Simulation summary

compound; symmetry; case; functional; remark; result
monoclinic Rb4AgFeF8; No. 12; neutral Rb vacancy defect (site 1 of 2), 28-atom simulation cell; PBEsol; "not the ground state; doubtful: the moment doesn't fit the electron count, so bands are partly filled on this k-mesh"; "total magnetic moment per cell 9.59 μ_B; maximum local spin moment 3.802 μ_B"
orthorhombic antimony selenoiodide (SbSeI); No. 62; substitutional S impurity at the I site, on 1 of 8 sublattice sites; LDA; doubtful; "total magnetic moment per cell 0.345 μ_B; maximum local spin moment 0.051 μ_B"
YInN2; R-3m; neutral Y vacancy, 28-atom cell; r2SCAN; -; "total magnetic moment per cell 3 μ_B; maximum local spin moment 0.263 μ_B"
MgZnGe2O6; R3; neutral Mg vacancy, 40-atom cell; PBEsol+D3(BJ); -; "total magnetic moment per cell 2 μ_B; maximum local spin moment 0.202 μ_B"
tetragonal lithium orthothiophosphate (Li3PS4); No. 121; neutral P on the S site, 32-atom simulation cell; LDA; -; "total magnetic moment per cell 1 μ_B; maximum local spin moment 0.254 μ_B"
Al2PAs; P3m1; neutral As vacancy (site 3 of 3), 48-atom cell; PBEsol; doubtful: the moment doesn't fit the electron count, so bands are partly filled on this k-mesh; "total magnetic moment per cell 0.778 μ_B; maximum local spin moment 0.051 μ_B"
MnSiN2; Pna21; Sb substituting for Si, 1 in 8; PBEsol; -; "total magnetic moment per cell 1 μ_B; maximum local spin moment 3.468 μ_B"
La2Ti2O7; Cmc21; N substituting for O (site 2 of 7), 7.14% N; PBEsol; -; "total magnetic moment per cell 1 μ_B; maximum local spin moment 0.524 μ_B"
rhombohedral manganese(II) sulfide (MnS); No. 166; neutral interstitial H, 28-atom simulation cell; r2SCAN; -; "total magnetic moment per cell 1 μ_B; maximum local spin moment 4.295 μ_B"
hexagonal InGaO3; No. 194; substitutional Cd impurity at the Ga site, on 1 of 6 sublattice sites; PBE; -; "total magnetic moment per cell 1 μ_B; maximum local spin moment 0.141 μ_B"
half-Heusler ScPtSb; -; substitutional Au impurity at the Pt site, on 1 of 8 sublattice sites; mBJ; doubtful; "total magnetic moment per cell 0.003 μ_B; maximum local spin moment 0.000 μ_B"
tetragonal zinc(II) oxide (ZnO); No. 139; substitutional Fe impurity at the Zn site, -0.8% equibiaxial strain parallel to (001), Fe doping level 25%; PBEsol; -; "total magnetic moment per cell 4.035 μ_B; maximum local spin moment 3.587 μ_B"
TiSiO4; P2; Sb substituting for Si (site 2 of 2), 1 in 6; PBE; -; "total magnetic moment per cell 1 μ_B; maximum local spin moment 0.190 μ_B"
trigonal ordered CuAl0.5Ga0.5O2; No. 164; substitutional Zn impurity at the Cu site, on 1 of 8 sublattice sites; r2SCAN; doubtful; total magnetic moment per cell 0.937 μ_B
rhombohedral BePdF6; No. 148; substitutional Cu impurity at the Pd site, on 1 of 4 sublattice sites; PBE+U; -; "total magnetic moment per cell 2.925 μ_B; maximum local spin moment 1.111 μ_B"
zinc-blende hafnium monocarbide; No. 216; neutral Hf vacancy defect, 32-atom simulation cell; r2SCAN; doubtful: the moment doesn't fit the electron count, so bands are partly filled on this k-mesh; "total magnetic moment per cell 2.23 μ_B; maximum local spin moment 0.220 μ_B"